First-principles data

the reactant complex of the gas-phase protolysis ReF6 + (CH3)3CNH2 → Re((CH3)3CNH)F5 + HF, doublet; ωB97X-D3(BJ); Re-F distance (bond that the reaction breaks) 1.88 Å; Re-F Mayer bond order (bond that the reaction breaks) 0.92; H-N distance (bond that the reaction breaks) 1.02 Å; H-N Mayer bond order (bond that the reaction breaks) 0.95; Re-N distance (bond that the reaction forms) 2.21 Å; Re-N Mayer bond order (bond that the reaction forms) 0.61